Computed values

When a parallel bilayer of MoS2 in AbA BcB stacking (under a vertical pressure of 4 GPa, sites lettered from the bottom, anions in capitals) is calculated with rev-vdW-DF2 (remark: not checked against measurements), the valence band edge Ev relative to the vacuum above the top surface is -5.475 eV and the energy of the conduction band bottom with the top-side vacuum level set to zero is -4.560 eV. We ran rev-vdW-DF2 with spin-orbit coupling on a bilayer of MoSSe (Se-Mo-S from the bottom) on MoSSe (S-Mo-Se from the bottom) in AbA CbC stacking (sites lettered from the bottom, anions in capitals) (remark: not checked against measurements) and found that its absolute Γ-point VBM position (referenced to the vacuum above) is -6.102 eV, its layer 1 contribution to the VBM (layers counted from the bottom) is 50 %, its layer 2 contribution to the VBM (layers counted from the bottom) is 50 %, its E_CBM at wave vector 0.55 × ΓK w.r.t. the vacuum above the top surface is -4.760 eV, its layer 1 character of the conduction-band minimum (bottom layer = 1) is 50 % and its layer 2 character of the conduction-band minimum (bottom layer = 1) is 50 %. When a vdW bilayer with a WSe2 lower layer and a MoSSe upper layer (inner Se, central Mo, outer S) stacked AbA BaB (bottom-up stacking notation, uppercase anions, strained into a commensurate 1×1 cell) is calculated with optB86b-vdW (remark: not checked against measurements), the valence band edge Ev relative to the vacuum above the top surface is -5.991 eV and the energy of the conduction band bottom with the top-side vacuum level set to zero is -4.708 eV. When 3R-stacked bilayer MoSe2 (AbA BcB) (out-of-plane pressure of 1 GPa, stacking labeled bottom to top, anions in uppercase) is calculated with optB86b-vdW (remark: not checked against measurements), the valence band edge Ev relative to the vacuum above the top surface is -5.259 eV and the energy of the conduction band bottom with the top-side vacuum level set to zero is -4.151 eV. When a parallel heterobilayer of HfSe2 on GaSe with AbbA CaB stacking (bottom-up stacking notation, uppercase anions, strained into a commensurate 1×1 cell) is calculated with rev-vdW-DF2 with spin-orbit coupling (remark: not checked against measurements), the absolute Γ-point VBM position (referenced to the vacuum above) is -5.539 eV, the layer 1 contribution to the VBM (layers counted from the bottom) is 0.00 %, the layer 2 contribution to the VBM (layers counted from the bottom) is 100 %, the conduction band edge at M with respect to the vacuum level above the slab is -5.161 eV, the layer 1 character of the conduction-band minimum (bottom layer = 1) is 1 % and the layer 2 character of the conduction-band minimum (bottom layer = 1) is 99 %. We ran rev-vdW-DF2 with spin-orbit coupling on a 5-layer stack of WS2 in AbA CaC AcA BaB AbA stacking (site order: bottom to top, uppercase = anion) (remark: not checked against measurements) and found that its absolute Γ-point VBM position (referenced to the vacuum above) is -5.307 eV, its layer 1 contribution to the VBM (layers counted from the bottom) is 11 %, its layer 2 contribution to the VBM (layers counted from the bottom) is 36 %, its layer 3 contribution to the VBM (layers counted from the bottom) is 36 %, its layer 4 contribution to the VBM (layers counted from the bottom) is 15 % and its layer 5 contribution to the VBM (layers counted from the bottom) is 2 %. We ran optB86b-vdW on a 5-layer stack of BN in Ab Bc Ab Bc Cb stacking (sites lettered from the bottom, anions in capitals) (remark: not checked against measurements) and found that its valence band edge Ev relative to the vacuum above the top surface is -5.863 eV and its energy of the conduction band bottom with the top-side vacuum level set to zero is -1.678 eV. When a 4-layer stack of GaS in AbbA BccB AbbA BccB stacking (site order: bottom to top, uppercase = anion) is calculated with rev-vdW-DF2 (remark: not checked against measurements), the valence band edge Ev relative to the vacuum above the top surface is -5.927 eV and the energy of the conduction band bottom with the top-side vacuum level set to zero is -4.180 eV. When a bilayer of α-In2Se3-type Ga2Se3 (fourfold side down) in AbBcA BaAcB stacking (site order: bottom to top, uppercase = anion) is calculated with rev-vdW-DF2 with spin-orbit coupling (remark: not checked against measurements; rough, as the gap is nearly or fully closed), the valence band edge relative to the vacuum level above the top surface (at 0.29 of the distance from Γ to M) is -6.164 eV, the layer 1 contribution to the VBM (layers counted from the bottom) is 0.00 %, the layer 2 contribution to the VBM (layers counted from the bottom) is 100 %, the E_CBM(Γ) − E_vac (top side) is -6.113 eV, the layer 1 character of the conduction-band minimum (bottom layer = 1) is 88 % and the layer 2 character of the conduction-band minimum (bottom layer = 1) is 12 %. When a vdW bilayer with a WSe2 lower layer and a WSSe upper layer (inner Se, central W, outer S) stacked AbA CaC (bottom-up stacking notation, uppercase anions, strained into a commensurate 1×1 cell) is calculated with rev-vdW-DF2 (remark: not checked against measurements), the valence band edge Ev relative to the vacuum above the top surface is -5.864 eV and the energy of the conduction band bottom with the top-side vacuum level set to zero is -4.510 eV. When a bilayer of WSSe (Se-W-S from the bottom) on MoSSe (S-Mo-Se from the bottom) in AbA BcB stacking (bottom-up stacking notation, uppercase anions, strained into a commensurate 1×1 cell) is calculated with rev-vdW-DF2 with spin-orbit coupling (remark: not checked against measurements), the energy of the valence band top at K measured from the vacuum level above is -5.791 eV, the layer 1 contribution to the VBM (layers counted from the bottom) is 1 %, the layer 2 contribution to the VBM (layers counted from the bottom) is 99 %, the E_CBM at wave vector 0.55 × ΓK w.r.t. the vacuum above the top surface is -4.687 eV, the layer 1 character of the conduction-band minimum (bottom layer = 1) is 70 % and the layer 2 character of the conduction-band minimum (bottom layer = 1) is 30 %. When 3-layer H-phase MoTe2 with the stacking sequence AbA-BaB-AbA (site order: bottom to top, uppercase = anion) is calculated with HSE06 on r2SCAN+rVV10 geometries (remark: not checked against measurements), the energy of the valence band top at K measured from the vacuum level above is -5.150 eV, the layer 1 contribution to the VBM (layers counted from the bottom) is 28 %, the layer 2 contribution to the VBM (layers counted from the bottom) is 44 %, the layer 3 contribution to the VBM (layers counted from the bottom) is 28 %, the E_CBM at wave vector 0.60 × ΓK w.r.t. the vacuum above the top surface is -3.790 eV and the layer 1 character of the conduction-band minimum (bottom layer = 1) is 25 %.